DFT results

With r²SCAN+rVV10, we obtain for the removal of one surface atom as SiCl3(g) on Si0.5Ge0.5(100)-(2×1), each dimer atom carrying one H, after 2.4 HCl per nm² have adsorbed (1.23 nm² surface cell) (remark: not checked against measurements; a rebuilt layer, which a real surface needn't reach; an upper bound; one random arrangement of the alloy) a removal energy (at the easiest site found, with any ligands taken from the surface) of 3.00 eV. With HSE06 on r²SCAN geometries, we obtain for the nearest metal to an H on metal at an O vacancy holding two H (charge +2) in In-Zn-O in the amorphous phase (In:Zn at. ratio 5:1) (remark: such values missed their lab check, which had only other elements; a learned potential made the glass; some sites include a lasting rearrangement of the glass) a size of the quadrupole coupling C_Q of ¹¹⁵In (mean over 4 sites where that is In) of 179 MHz, a size of the quadrupole coupling C_Q of ¹¹⁵In (lowest of 4 sites where that is In) of 125 MHz, a size of the quadrupole coupling C_Q of ¹¹⁵In (highest of 4 sites where that is In) of 290 MHz and a scatter (1σ) of the size of the quadrupole coupling C_Q of ¹¹⁵In (over 4 sites where that is In) of 76 MHz. Calculations on the complex formed by a Be substitutional on Ga and an In substitutional on Ga in beta-Ga2O3 (space group C2/m, no. 12) (charge +1, spin 1, on the Ga site with 4 O at a mean 1.84 Å and the Ga site with 6 O at a mean 2.00 Å, about C1 symmetry, nucleus: In with 6 O at 2.06 to 2.26 Å, part of the defect, 2.26 Å from the atom with the most spin) with DD-PBE0 on HSE06 geometries (remark: the isotropic part lacks core polarization) yield an isotropic ¹¹⁵In hyperfine coupling a of -37.5 MHz and an axial ¹¹⁵In hyperfine coupling b (A∥ = a + 2b) of -0.77 MHz. Calculations on a Ga atom (bonded to 5 O at 1.90 to 1.98 Å) in In-Ga-Zn oxide (amorphous, 1:3:6 metal atomic ratio) (pristine structure from quench run 6) with r²SCAN (remark: such values missed their lab check; a learned potential made the glass) yield a quadrupole coupling C_Q of ⁷¹Ga of 7.5 MHz and a field-gradient asymmetry η of 0.49. Calculations on the ligand transfer O* + CF4 → O-CF3* + F*, which hands F to a top Sn atom (originally bonded to 5 O) on clean (110) facet of rutile-structured SnO2 (1.29 nm² surface cell) with r²SCAN+rVV10 (remark: sensitive to the slab's thickness) yield a F-Sn distance at the transition state (a bond that the reaction forms) of 2.00 Å, a C-O distance at the transition state (a bond that the reaction forms) of 2.40 Å, a C-F distance at the transition state (a bond that the reaction breaks) of 2.23 Å and a lower bound on the transition state's imaginary frequency of 218 cm-1. Calculations on the etch reaction of Ge(GeH3)2(OH)-GeH3 with N(CH3)4⁺/OH⁻ (germanium cluster model, Ge-Ge bond breaking, aqueous) (explicit solvation by 3 extra waters, 1 molar etchant in preassociated form, direct channel, not via an adduct) with r²SCAN-D4/SMD//B3LYP-D4 (remark: this method missed its lab check; ωB97M-V's barriers for Ge and SiGe are far above those from measured etch rates) yield a Gibbs energy barrier at 25 °C (largest rise from the reactants or any minimum reached first) of 77.2 kJ/mol and a log10 of the Eyring rate per bond in s⁻¹ (25 °C, 1 mol/L of preassociated etchant) of -0.7. With r²SCAN, we obtain for the complex formed by a B substitutional on C and H in an interstitial position in zinc blende SiC (3C polytype, charge 0, C2v symmetry, atom: the defect's H, with 1 B and 2 Si as neighbours) an on-site force constant (stiffest axis, with all other atoms held) of 22.9 eV/Å², an on-site force constant (middle axis, with all other atoms held) of 8.59 eV/Å², an on-site force constant (softest axis, with all other atoms held) of 0.39 eV/Å² and a harmonic zero-point energy with H less that with D of 76 meV. With r²SCAN, we obtain for In on Si's site next to Pt on Si's site in diamond cubic Si (space group Fd-3m) (net spin 0 μB at charge +1 and 1 μB at charge 0) (remark: such energies were too low in their lab check) a vertical emission energy if radiative (electron capture at charge +1) of 0.42 eV, a vertical photoionization energy (electron release from charge 0) of 0.61 eV, a vertical emission energy if radiative (hole capture at charge 0) of 0.16 eV and a vertical photoionization energy (hole release from charge +1) of 0.35 eV.